Simulation summary

amorphous InGaZnO4 cooled from the melt at 270 K/ps, O atom (bonded to 1 In and 3 Zn at 1.90 to 2.27 Å), defect-free, melt-quenched sample 3
functional: HSE06 on r2SCAN geometries
remark: such values missed their lab check; a learned potential made the glass
¹⁷O quadrupolar coupling constant C_Q: 1.43 MHz